Computed values

Formula; System; Theory; Remark; Thermochemical threshold energy at 0 K [eV]
the gas-phase dissociative ionization e⁻ + BMe2(NiPr2) → BMe(NiPr2)⁺ + CH3 + 2 e⁻; -; PBE0-D3(BJ)//ωB97X-D3(BJ); not checked against measurements; 9.33
the gas-phase dissociative ionization e⁻ + Co(acac)(C4H6) → Co(C4H6)⁺ + acac + 2 e⁻; acac: acetylacetonato, ligand: butadiene; PBE0-D3(BJ)//ωB97X-D3(BJ); not checked against measurements; 10.67
gas-phase dissociative ionization e⁻ + MnCp(CO)(CNMe) → MnCp(CNMe) + CO⁺ + 2 e⁻; CNMe: methyl isocyanide; PBE0-D3(BJ)//ωB97X-D3(BJ); "not checked against measurements; a ground state's spin is unsure"; 14.87
gas-phase dissociative ionization e⁻ + YCp2(SH) → YCp2 + SH⁺ + 2 e⁻; -; B2GP-PLYP-D3(BJ)//ωB97X-D3(BJ); not checked against measurements; 14.63
gas-phase dissociative electron attachment e⁻ + La(iPrCp) → La⁻ + iPrCp; -; CCSD(T)//ωB97X-D3(BJ); "not checked against measurements; a ground state's spin is unsure; an atom's spin-orbit lowering may be too small"; 3.67
gas-phase dissociative ionization e⁻ + SiF3(iPr-amd) → SiF3 + iPr-amd⁺ (rearranged) + 2 e⁻; iPr-amd: N,N'-diisopropylacetamidinato; ωB97M-V//ωB97X-D3(BJ); not checked against measurements; 10.38
gas-phase dissociative ionization e⁻ + SbMe2(NEtMe) → SbMe2 + NEtMe⁺ (rearranged) + 2 e⁻; -; B2GP-PLYP-D3(BJ)//ωB97X-D3(BJ); not checked against measurements; 7.40
the gas-phase dissociative electron attachment e⁻ + TiF4(NH3) → TiF4⁻ + NH3; -; CCSD(T)//ωB97X-D3(BJ); not checked against measurements; -0.84
gas-phase dissociative ionization e⁻ + BMe3(thf) → BMe3 + THF⁺ + 2 e⁻; thf: tetrahydrofuran; r2SCAN-D4//ωB97X-D3(BJ); not checked against measurements; 9.18
the gas-phase ion-pair formation e⁻ + AlMe2(hmds) → AlMe(hmds)⁺ (rearranged) + CH3⁻ + e⁻; hmds: bis(trimethylsilyl)amido; ωB97M-V//ωB97X-D3(BJ); not checked against measurements; 8.86
the gas-phase dissociative electron attachment e⁻ + ZrCl3(dmae) → ZrCl3 + dmae⁻; dmae: 2-dimethylaminoethoxo; ωB97M-V//ωB97X-D3(BJ); not checked against measurements; 3.86
gas-phase dissociative electron attachment e⁻ + CoCp(vtms) → Co(vtms) + Cp⁻; vtms: vinyltrimethylsilane; ωB97M-V//ωB97X-D3(BJ); "not checked against measurements; a ground state's spin is unsure; spin-contaminated"; 2.28
gas-phase dissociative electron attachment e⁻ + LaCl2(OtBu) → LaCl(OtBu) + Cl⁻; -; CCSD(T)//ωB97X-D3(BJ); not checked against measurements; 1.73
the gas-phase dissociative electron attachment e⁻ + Co(CO)2(NO)(py) → Co(CO)2(py)⁻ + NO; py: pyridine; PBE0-D3(BJ)//ωB97X-D3(BJ); "not checked against measurements; a ground state's spin is unsure"; 1.16
gas-phase dissociative ionization e⁻ + AsCl2(NEt2) → AsCl2 + NEt2⁺ (rearranged) + 2 e⁻; -; CCSD(T)//ωB97X-D3(BJ); not checked against measurements; 7.75
gas-phase dissociative ionization e⁻ + Sn(OH)(iPr-amd) → Sn(iPr-amd) + OH⁺ + 2 e⁻; iPr-amd: N,N'-diisopropylacetamidinato; r2SCAN-D4//ωB97X-D3(BJ); not checked against measurements; 16.81
the gas-phase ion-pair formation e⁻ + SnCl2(OEt) → SnCl2⁻ + OEt⁺ (rearranged) + e⁻; -; CCSD(T)//ωB97X-D3(BJ); not checked against measurements; 6.11
gas-phase dissociative ionization e⁻ + ScH(OiPr)2 → Sc(OiPr)2 + H⁺ + 2 e⁻; -; PBE0-D3(BJ)//ωB97X-D3(BJ); not checked against measurements; 16.54
the gas-phase dissociative electron attachment e⁻ + TeMe(NHtBu) → TeMe⁻ + NHtBu; -; PBE0-D3(BJ)//ωB97X-D3(BJ); not checked against measurements; 0.37
gas-phase dissociative ionization e⁻ + AlMe2(CH2Ph) → AlMe(CH2Ph) + CH3⁺ + 2 e⁻; -; CCSD(T)//ωB97X-D3(BJ); not checked against measurements; 13.35
gas-phase dissociative electron attachment e⁻ + Te(OiPr)2 → Te(OiPr) + OiPr⁻; -; r2SCAN-D4//ωB97X-D3(BJ); not checked against measurements; 0.61
gas-phase dissociative ionization e⁻ + Rh(NMe2)3 → Rh(NMe2)2 + NMe2⁺ (rearranged) + 2 e⁻; -; ωB97M-V//ωB97X-D3(BJ); not checked against measurements; 8.02
gas-phase ion-pair formation e⁻ + LaCl3(NCMe) → LaCl2(NCMe)⁺ + Cl⁻ + e⁻; NCMe: acetonitrile; CCSD(T)//ωB97X-D3(BJ); not checked against measurements; 6.91
gas-phase dissociative electron attachment e⁻ + WCl5(thf) → WCl4(thf)⁻ + Cl; thf: tetrahydrofuran; B2GP-PLYP-D3(BJ)//ωB97X-D3(BJ); not checked against measurements; 1.14